Within HSE06, interstitial hydrogen close to the interface of m-ZrO<sub>2</sub>(001) with amorphous SiO<sub>2</sub> (depth of 1.5 Å in amorphous SiO<sub>2</sub> from interface 1, 1 O neighbor(s) in charge state +1, 1 Si neighbor(s) in charge state -1) (remark: one site in one model; includes a wider rearrangement of the stack; not converged with the cell's size; its depth differs with its charge; this method missed its lab check) is found to have a height of the +1/-1 charge-state transition level above the valence band maximum of monoclinic ZrO<sub>2</sub> of 4.33 eV, a depth of the +1/-1 charge transition level (CTL) below the CB edge of monoclinic ZrO<sub>2</sub> of 0.88 eV, a +1/-1 trap level above the valence band edge of amorphous SiO<sub>2</sub> of 4.87 eV and a thermodynamic transition level (+1/-1), energy below the conduction band minimum of amorphous SiO<sub>2</sub> of 2.60 eV.